First-principles data

* Sc6InYN8 [R3m, #160]: PBEsol (remark: without LO-TO splitting) highest zone-center phonon frequency 630 cm-1